r²SCAN-L run on Na2AlGaSe4 (space group I-42m) finished: volume = 22.9 Å³ per atom
LDA run on Pb5S4Te (space group P3m1) (remark: doubtful: it includes the strain energy of another functional's geometry) finished: energy of formation = -0.34 eV per atom
r²SCAN run on NbZn2Al3 (space group P4/mmm) finished: density of states within about 0.2 eV of the Fermi level = 0.322 states/eV per atom, Drude plasma energy (mean over directions) = 6.060 eV, Drude plasma energy (in the basal plane) = 6.176 eV, Drude plasma energy (along c) = 5.821 eV, resistivity times mean free path, ρλ (mean over directions) = 11.82 10⁻¹⁶ Ω m², resistivity times mean free path, ρλ (in the basal plane) = 11.14 10⁻¹⁶ Ω m²
r²SCAN run on LaAg (space group Pm-3m), fixed LaIn cell finished: mean distance to the nearest neighbour = 3.427 Å, mean distance from the Ag site to its 8 nearest neighbours = 3.427 Å
PBEsol run on MgSc2ZrN4 (space group I-42m) finished: volume = 14.2 Å³ per atom
N12 run on TiWTaC3 (space group P3m1) finished: energy of formation = -0.52 eV per atom
HSE06 run on Li2TaBiO6 (space group R3) finished: energy of formation = -1.96 eV per atom
DD-PBE0 run on Cs2SrSn2Se2S2 (space group C2/m) finished: calculated smallest direct gap = 2.055 eV
HSE06 run on VCr3B2 (space group Fmm2), +0.8% uniaxial strain along [001] finished: density of states within about 0.2 eV of the Fermi level = 0.464 states/eV per atom, energy relative to the unstrained cell = 1.036 meV/atom, uniaxial stress, positive in tension = 4.001 GPa
HSE12s run on V5Si (space group Cmmm) finished: calculated band gap = 0.00 eV
r²SCAN+D3(BJ)-ATM run on Rb4K2OTe2 (space group I4/mmm) finished: hole mass (harmonic mean over directions) = 0.728 m_e, highest zone-centre vibration of the computed cell = 326.0 cm⁻¹, energy of mixing from Rb6OTe2 and K6OTe2 in the Fm-3m structure = 3.485 meV/atom
rVV10 run on 1T-VSe2, [0001] axis strained uniaxially by -2% finished: density of states within about 0.2 eV of the Fermi level = 0.562 states/eV per atom, mean Fermi velocity = 2.621 10⁵ m/s, spin polarisation near the Fermi level = 14.36 %, largest spin moment on one atom = 0.870 μB, energy relative to the unstrained cell = 1.010 meV/atom, uniaxial stress, positive in tension = -0.827 GPa